{"formula": "α-cristobalite SiO2(101) surface with 4.9 single silanols/nm²", "case": "etch step (*O)2SiF2 + H2S(g) → (*O)SiF2(SH) + *OH (H2S breaking the Si-O back bond; once the site has reacted with 1 HF), 1.63 nm² surface cell", "xc": "r2SCAN+rVV10", "remark": "charges from the smooth valence density", "Bader charge of the reacting Si atom at the transition state [e]": 3.16, "Bader charge of the reacting O atom at the transition state [e]": -1.52, "Bader charge of the reacting S atom at the transition state [e]": -0.43, "Bader charge of the reacting H atom at the transition state [e]": 0.43}